[r2SCAN with spin–orbit coupling] Cu2 Ge1 S2 Se2 Zn1 in #31, n-type carriers (remark: The undoped crystal's own electrons and holes change the coefficient by 10 μV/K or more up to 10¹⁸ per cm³ at 900 K, and the second set's often at heavier doping and lower temperature too. Those values hang on the gap, and on giving electrons and holes the same relaxation time. r2SCAN usually makes a gap too narrow. HSE06 gives these bands a gap of 1.45 eV): maximum power factor per unit relaxation time (PF/τ) at 300 K = 6.0 ×10¹⁰ W/(m K² s), maximum power factor per unit relaxation time (PF/τ) at 600 K = 17 ×10¹⁰ W/(m K² s), maximum power factor per unit relaxation time (PF/τ) at 900 K = 29 ×10¹⁰ W/(m K² s)
[HSE06 with spin–orbit coupling] Zr2TiO6 in P42/mnm, holes: maximum power factor per unit relaxation time (PF/τ) at 300 K = 5.7 ×10¹⁰ W/(m K² s), maximum power factor per unit relaxation time (PF/τ) at 600 K = 15 ×10¹⁰ W/(m K² s), maximum power factor per unit relaxation time (PF/τ) at 900 K = 26 ×10¹⁰ W/(m K² s)
[HSE06 with spin–orbit coupling] Ag1 Ba1 Bi1 Se3 in #11, n-type carriers: maximum power factor per unit relaxation time (PF/τ) at 300 K = 6.0 ×10¹⁰ W/(m K² s), maximum power factor per unit relaxation time (PF/τ) at 600 K = 12 ×10¹⁰ W/(m K² s), maximum power factor per unit relaxation time (PF/τ) at 900 K = 16 ×10¹⁰ W/(m K² s)
[HSE06 with spin–orbit coupling] Ca1 Se4 Sn1 Sr2 in #10, p-type carriers: maximum power factor per unit relaxation time (PF/τ) at 300 K = 8.8 ×10¹⁰ W/(m K² s), maximum power factor per unit relaxation time (PF/τ) at 600 K = 23 ×10¹⁰ W/(m K² s), maximum power factor per unit relaxation time (PF/τ) at 900 K = 32 ×10¹⁰ W/(m K² s)
[hybrid DFT (HSE06)] C3 N6 Sm2 in #12, n-type carriers: maximum power factor per unit relaxation time (PF/τ) at 300 K = 15 ×10¹⁰ W/(m K² s), maximum power factor per unit relaxation time (PF/τ) at 600 K = 28 ×10¹⁰ W/(m K² s), maximum power factor per unit relaxation time (PF/τ) at 900 K = 39 ×10¹⁰ W/(m K² s)
[r2SCAN with spin–orbit coupling] Ca5 F1 P3 in #193, n-type carriers (remark: The undoped crystal's own electrons and holes change the coefficient by 10 μV/K or more up to 10¹⁸ per cm³ at 900 K, and the second set's often at heavier doping and lower temperature too. Those values hang on the gap, and on giving electrons and holes the same relaxation time. r2SCAN usually makes a gap too narrow. HSE06 gives these bands a gap of 1.33 eV): maximum power factor per unit relaxation time (PF/τ) at 300 K = 13 ×10¹⁰ W/(m K² s), maximum power factor per unit relaxation time (PF/τ) at 600 K = 25 ×10¹⁰ W/(m K² s), maximum power factor per unit relaxation time (PF/τ) at 900 K = 40 ×10¹⁰ W/(m K² s)
[r2SCAN with spin–orbit coupling] Cu1 La1 Mg1 P2 in #156, p-type carriers (remark: The undoped crystal's own electrons and holes change the coefficient by 10 μV/K or more up to 10¹⁸ per cm³ at 600 K and up to 10¹⁹ at 900 K, and the second set's often at heavier doping and lower temperature too. Those values hang on the gap, and on giving electrons and holes the same relaxation time. r2SCAN usually makes a gap too narrow. HSE06 gives these bands a gap of 1.03 eV): maximum power factor per unit relaxation time (PF/τ) at 300 K = 7.4 ×10¹⁰ W/(m K² s), maximum power factor per unit relaxation time (PF/τ) at 600 K = 25 ×10¹⁰ W/(m K² s), maximum power factor per unit relaxation time (PF/τ) at 900 K = 49 ×10¹⁰ W/(m K² s)
[r2SCAN with spin–orbit coupling] Ag4 Cd1 Ge2 S7 in #9, p-type carriers (remark: The undoped crystal's own electrons and holes change the coefficient by 10 μV/K or more up to 10¹⁸ per cm³ at 900 K, and the second set's often at heavier doping and lower temperature too. Those values hang on the gap, and on giving electrons and holes the same relaxation time. r2SCAN usually makes a gap too narrow. HSE06 gives these bands a gap of 1.85 eV): maximum power factor per unit relaxation time (PF/τ) at 300 K = 6.0 ×10¹⁰ W/(m K² s), maximum power factor per unit relaxation time (PF/τ) at 600 K = 8.3 ×10¹⁰ W/(m K² s), maximum power factor per unit relaxation time (PF/τ) at 900 K = 8.8 ×10¹⁰ W/(m K² s)